First-principles data

Task: estimate the DFT-PBEsol result for MgCdZn2O4 (space group P-42m) (remark: doubtful: it includes the strain energy of another functional's geometry).
Answer: formation enthalpy -1.64 eV atom⁻¹